DFT results

According to PET-OMat-S (machine-learned potential), Al2InB3Sb6 (Cm) has an enthalpy of formation of 0.35 eV/atom.